NiCp(NO) adsorbed on Ni-terminated δ-Ni2Si(100) (axes b < a < c) precovered with 22.9 Ni per nm² (slab cell with a surface area of 1.05 nm²) was studied in optB88-vdW//rev-vdW-DF2 (remark: the same calculation in rev-vdW-DF2 missed its lab check on clean surfaces), where its adsorption energy (negative if bound) equals -3.73 eV.
Within rev-vdW-DF2, SiF4(ads) on Si-terminated t-WSi2(112) (F precoverage = 9.6 nm⁻²) (slab cell with a surface area of 1.24 nm²) (remark: this method missed its lab check on clean surfaces; the surface itself rearranges; may include a further rebuilding of the surface) is found to have an adsorption energy (negative if bound) of -0.31 eV and a change in adsorption energy from the clean surface (positive if weaker) of -0.10 eV.
Within RPBE-D3//r2SCAN+rVV10, CH4 adsorbed on a free monolayer of MoSe2 (coverage 0.66 per nm², intact) (remark: not checked against measurements) is found to have an adsorption energy (negative if bound) of -0.15 eV.
EtNH2 adsorbed on bare monoclinic HfO2(-111) (coverage 0.76 × 10¹⁴ cm⁻², molecular state) was studied in ωB97M-V//r2SCAN+rVV10, where its adsorption energy (negative if bound) equals -1.71 eV.
Within r2SCAN+rVV10, SiH2(NHtBu)2 adsorbed on Si(110), with one H on each top Si atom (coverage 0.60 per nm², intact) (remark: not checked against measurements) is found to have an adsorption energy (negative if bound) of -0.50 eV.
Within rev-vdW-DF2//r2SCAN+rVV10, EtOH adsorbed on AlN(10-10), with one NH2 on each top Al and one H on each top N (coverage 1.08 × 10¹⁴ cm⁻², molecular state) (remark: not checked against measurements) is found to have an adsorption energy (negative if bound) of -0.57 eV.
Within rev-vdW-DF2, atomic Cl adsorbed on Al-terminated Al3Ta(110) precovered with 8.6 C per nm² (1.4 nm² cell) (remark: this method missed its lab check on clean surfaces; the surface itself rearranges; the layer rearranges into a lower form than its reference; the layer has a lower arrangement that the search missed; may include a further rebuilding of the surface) is found to have an adsorption energy (negative if bound) of -4.81 eV.
Within rev-vdW-DF2, HBr adsorbed on Mo(321) precovered with 6.3 Br per nm² (1.11 nm² cell) (remark: this method missed its lab check on clean surfaces) is found to have an adsorption energy (negative if bound) of -0.21 eV.
CH3CH(CH3)OH adsorbed on Ir(111) precovered with 2.9 CH2CHCH2 per nm² (1.03 nm² cell) was studied in optB88-vdW//rev-vdW-DF2 (remark: the same calculation in rev-vdW-DF2 missed its lab check on clean surfaces; the layer rearranges into a higher form than its reference, and a lower one may exist), where its adsorption energy (negative if bound) equals -0.60 eV and its change in adsorption energy from the clean surface (positive if weaker) equals 0.31 eV.
Within rev-vdW-DF2, Cu(hfac)2 adsorbed on Al/Cu-terminated θ-CuAl2(101) (hfac: hexafluoroacetylacetonate) (remark: this method missed its lab check; a bond is so stretched that an adsorbate may be little more than its pieces; some starts fell apart, so it may be short-lived) is found to have an adsorption energy (negative if bound) of -3.84 eV and a formation energy (against Cu(s), H2O(g), CH4(g), HF(g) and H2(g)) of 16.71 eV.
MoO2Cl2 on H-terminated GaN(0001) with 0.75 ML H relative to the top-layer Ga atoms (coverage 0.95 × 10¹⁴ cm⁻², molecular state) was studied in RPBE-D3//r2SCAN+rVV10 (remark: not checked against measurements; the slab has an unscreened polarization field; at best metastable, as a reacted form is lower in r2SCAN+rVV10; a bond of the surface opens), where its adsorption energy (negative if bound) equals -1.45 eV.
O3 adsorbate on Ru(10-15) predosed with 1.2 dmbd per square nanometre (1.69 nm² cell, dmbd: 2,3-dimethylbutadiene) was studied in optB88-vdW//rev-vdW-DF2 (remark: the same calculation in rev-vdW-DF2 missed its lab check on clean surfaces; includes a transfer of charge that depends on the cell, and is probably overstated; an adsorbed state may be short-lived; only a state on top of the layer, and a chemisorbed one may have been missed; it may split as it lands), where its adsorption energy (negative if bound) equals -0.80 eV.